Calculated properties

Within mBEEF, PbS4Se2Sn5 (space group C2) (remark: doubtful: the cell and its end members may not have kept one structure) is found to have a ΔE_mix vs. C2/m PbSn5Se6 and C2/m PbSn5S6 of -2.550 meV per atom.